r²SCAN gives TmWO4Cl in P-1, #2 a strongest IR peak position of 911 cm^-1, an intensity of the strongest IR band of 1270 km/mol, a sum of IR intensities of 4928 km/mol and a highest polar longitudinal optical phonon frequency of 1010 cm^-1. r²SCAN predicts that YCuW2O8 in P2/c has a strongest IR peak position of 760 cm^-1, an intensity of the strongest IR band of 2581 km/mol, a sum of IR intensities of 11349 km/mol and a highest polar longitudinal optical phonon frequency of 889 cm^-1. PBEsol+U gives Sr2InIrO6 in C2/m a strongest IR peak position of 587 cm^-1, an intensity of the strongest IR band of 2095 km/mol, a sum of IR intensities of 9497 km/mol and a highest polar longitudinal optical phonon frequency of 697 cm^-1. r2SCAN and HSE06 gives AgMg2WO6 in P1 a strongest IR peak position of 454 cm^-1, an intensity of the strongest IR band of 1385 km/mol, a sum of IR intensities of 10805 km/mol and a highest polar longitudinal optical phonon frequency of 818 cm^-1. r2SCAN+rVV10 and r2SCAN predicts that AgAlP2Se6 in C2, #5 has a strongest IR peak position of 242 cm^-1, an intensity of the strongest IR band of 628 km/mol, a sum of IR intensities of 2310 km/mol and a highest polar longitudinal optical phonon frequency of 481 cm^-1. r2SCAN+rVV10 and r2SCAN gives Ga2Se3 in C2/m, #12 a strongest IR peak position of 159 cm^-1, an intensity of the strongest IR band of 372 km/mol, a sum of IR intensities of 980 km/mol and a highest polar longitudinal optical phonon frequency of 304 cm^-1. r²SCAN gives Ti3Sn7O20 in Cmmm, #65 a strongest IR peak position of 381 cm^-1, an intensity of the strongest IR band of 8389 km/mol, a sum of IR intensities of 36126 km/mol and a highest polar longitudinal optical phonon frequency of 766 cm^-1. r²SCAN gives Mg3TeO6 in R-3, #148 a strongest IR peak position of 429 cm^-1, an intensity of the strongest IR band of 1361 km/mol, a sum of IR intensities of 6020 km/mol and a highest polar longitudinal optical phonon frequency of 802 cm^-1. r²SCAN predicts that NaScP2O7 in P21/c, #14 has a strongest IR peak position of 921 cm^-1, an intensity of the strongest IR band of 1460 km/mol, a sum of IR intensities of 9482 km/mol and a highest polar longitudinal optical phonon frequency of 1281 cm^-1. r2SCAN+U and HSE06 predicts that Cr3(P2O7)2 in P-1, #2 has a strongest IR peak position of 927 cm^-1, an intensity of the strongest IR band of 1660 km/mol, a sum of IR intensities of 18932 km/mol and a highest polar longitudinal optical phonon frequency of 1314 cm^-1. r2SCAN+rVV10 and r2SCAN predicts that K2CuVSe4 in Fddd, #70 has a strongest IR peak position of 375 cm^-1, an intensity of the strongest IR band of 403 km/mol, a sum of IR intensities of 941 km/mol and a highest polar longitudinal optical phonon frequency of 393 cm^-1. r²SCAN predicts that alpha-CaZn2(PO4)2 has a strongest IR peak position of 1014 cm^-1, an intensity of the strongest IR band of 1157 km/mol, a sum of IR intensities of 7880 km/mol and a highest polar longitudinal optical phonon frequency of 1196 cm^-1. r²SCAN predicts that Ba2Bi2O5 in P21/c, #14 has a strongest IR peak position of 197 cm^-1, an intensity of the strongest IR band of 1309 km/mol, a sum of IR intensities of 7503 km/mol and a highest polar longitudinal optical phonon frequency of 625 cm^-1. r2SCAN+U and HSE06 predicts that Sr2CoO3Cl in P21/m, #11 has a strongest IR peak position of 332 cm^-1, an intensity of the strongest IR band of 796 km/mol, a sum of IR intensities of 4658 km/mol and a highest polar longitudinal optical phonon frequency of 666 cm^-1. r²SCAN predicts that BiTa7O19 in P6322, #182 has a strongest IR peak position of 485 cm^-1, an intensity of the strongest IR band of 8035 km/mol, a sum of IR intensities of 49038 km/mol and a highest polar longitudinal optical phonon frequency of 996 cm^-1. r2SCAN+rVV10 and r2SCAN predicts that La4N2Se3 in C2/m has a strongest IR peak position of 485 cm^-1, an intensity of the strongest IR band of 2891 km/mol, a sum of IR intensities of 8864 km/mol and a highest polar longitudinal optical phonon frequency of 587 cm^-1. r²SCAN gives LiB13C2 in Imma a strongest IR peak position of 1675 cm^-1, an intensity of the strongest IR band of 2543 km/mol, a sum of IR intensities of 5714 km/mol and a highest polar longitudinal optical phonon frequency of 1720 cm^-1. r2SCAN+rVV10 and r2SCAN gives Al2Te5 in Cmc21, #36 a strongest IR peak position of 57 cm^-1, an intensity of the strongest IR band of 785 km/mol, a sum of IR intensities of 2296 km/mol and a highest polar longitudinal optical phonon frequency of 385 cm^-1. r²SCAN predicts that Li4P2S6 in P-3m1 has a strongest IR peak position of 566 cm^-1, an intensity of the strongest IR band of 1614 km/mol, a sum of IR intensities of 5594 km/mol and a highest polar longitudinal optical phonon frequency of 609 cm^-1. r²SCAN gives Sr3Al3N5 in P-1 a strongest IR peak position of 581 cm^-1, an intensity of the strongest IR band of 2155 km/mol, a sum of IR intensities of 10862 km/mol and a highest polar longitudinal optical phonon frequency of 818 cm^-1. r²SCAN predicts that InF3 in R-3c, #167 has a strongest IR peak position of 517 cm^-1, an intensity of the strongest IR band of 352 km/mol, a sum of IR intensities of 930 km/mol and a highest polar longitudinal optical phonon frequency of 603 cm^-1. r²SCAN gives YZrF7 in P21, #4 a strongest IR peak position of 499 cm^-1, an intensity of the strongest IR band of 711 km/mol, a sum of IR intensities of 3646 km/mol and a highest polar longitudinal optical phonon frequency of 638 cm^-1. r²SCAN predicts that spinel MgIn2S4 has a strongest IR peak position of 210 cm^-1, an intensity of the strongest IR band of 1782 km/mol, a sum of IR intensities of 3078 km/mol and a highest polar longitudinal optical phonon frequency of 376 cm^-1. r²SCAN predicts that α-FeP4 in P21/c, #14 has a strongest IR peak position of 364 cm^-1, an intensity of the strongest IR band of 455 km/mol, a sum of IR intensities of 1986 km/mol and a highest polar longitudinal optical phonon frequency of 521 cm^-1.